Computed values

r2SCAN gives cubic Bi2Rh3S2 (I213) a DOS at E_F with SOC of 0.72 per eV per atom.
r2SCAN gives monoclinic Ge2IrRh (P21/m) a DOS at E_F with SOC of 0.48 per eV per atom.
r2SCAN predicts that tetragonal Ni6PdPt2 (P42/mnm) has a DOS at E_F with SOC of 1.01 per eV per atom.
r2SCAN predicts that tetragonal AuCa2NSr (P4/mmm) has a DOS at E_F with SOC of 0.37 per eV per atom.
r2SCAN predicts that Nb3W4Cr (P4/mmm) has a DOS at E_F with SOC of 0.46 per eV per atom and a cohesive energy E_c including the spin-orbit interaction of 6.56 eV per atom.
r2SCAN predicts that orthorhombic HgLaSi (Cmcm) has a DOS at E_F with SOC of 0.42 per eV per atom.
r2SCAN gives Ni3RuPt (P-1) a DOS at E_F with SOC of 1.28 per eV per atom and a cohesive energy E_c including the spin-orbit interaction of 4.96 eV per atom.
r2SCAN predicts that tetragonal CoIrP2Sr (I-4m2) has a DOS at E_F with SOC of 0.45 per eV per atom.
r2SCAN predicts that orthorhombic HfV14W (Cmmm) has a DOS at E_F with SOC of 1.25 per eV per atom and a cohesive energy E_c including the spin-orbit interaction of 4.87 eV per atom.
r2SCAN predicts that hexagonal AlS6Ta3 (P63/mcm) has a DOS at E_F with SOC of 0.03 per eV per atom and a cohesive energy E_c including the spin-orbit interaction of 5.62 eV per atom.
r2SCAN predicts that Mn2TaGa (P4/mmm) has a DOS at E_F with SOC of 0.50 per eV per atom.
r2SCAN predicts that Ti6CoSb2 (P-62m) has a DOS at E_F with SOC of 0.58 per eV per atom.
r2SCAN gives orthorhombic Co3Ga4Hf2 (Fmmm) a DOS at E_F with SOC of 0.54 per eV per atom.
r²SCAN+rVV10 gives tetragonal Au4Ba2Bi3Sn (P-4m2) a DOS at E_F with SOC of 0.32 per eV per atom.
r²SCAN+rVV10 gives monoclinic Ba2Bi3In2 (C2/m) a DOS at E_F with SOC of 0.18 per eV per atom.
r2SCAN predicts that triclinic GaNi4Pt2 (P1) has a DOS at E_F with SOC of 0.80 per eV per atom.